Simulation summary

Task: estimate the DFT (r2SCAN) result for AgNbSe3 (space group Cmcm).
Answer: magnetic moment 0.00 μB/atom

Task: estimate the DFT (r2SCAN) result for GaScTe3 (space group #193).
Answer: magnetic moment 0.00 μB/atom

Task: estimate the DFT-PBE result for Au2RaSi4Th2 (space group #187).
Answer: magnetic moment 0.00 μB/atom

Q: What does DFT (r2SCAN) give for Cu2ScAlO4 (space group C2/m)?
A: The magnetic moment is 0.00 μB/atom.

Q: What does DFT (r2SCAN) give for LaNi4Th (space group #216)?
A: The magnetic moment is 0.00 μB/atom.

Q: What does DFT (r2SCAN) give for Ca5Se8Y2 (space group #71)?
A: The magnetic moment is 0.00 μB/atom.

Task: estimate the vdW-DF-cx result for niobium triselenide (NbSe3) (space group #11).
Answer: magnetic moment 0.00 μB/atom

Task: estimate the optB86b-vdW result for InSbO4 (space group P2/c).
Answer: magnetic moment 0.00 μB/atom

Task: estimate the DFT (r2SCAN) result for scheelite lithium yttrium fluoride.
Answer: magnetic moment 0.00 μB/atom

Task: estimate the DFT (r2SCAN) result for LuPt2Si2 (space group #69).
Answer: magnetic moment 0.00 μB/atom

Q: What does DFT (r2SCAN) give for ScFeP (space group Pnma)?
A: The magnetic moment is 0.67 μB/atom.

Q: What does r²SCAN+rVV10 give for Th3Ni4I (space group P-6m2)?
A: The magnetic moment is 0.00 μB/atom.

Task: estimate the DFT (r2SCAN) result for magnesium selenate (MgSeO4) (space group #88).
Answer: magnetic moment 0.00 μB/atom

Q: What does r²SCAN+rVV10 give for cuprous iodide (CuI) (space group #136)?
A: The magnetic moment is 0.00 μB/atom.

Task: estimate the DFT (r2SCAN) result for AuCu3-type terbium trialuminide (remark: 4f moments left out).
Answer: magnetic moment 0.00 μB/atom

Task: estimate the DFT (r2SCAN) result for zirconium tin carbide MAX phase (space group #194).
Answer: magnetic moment 0.00 μB/atom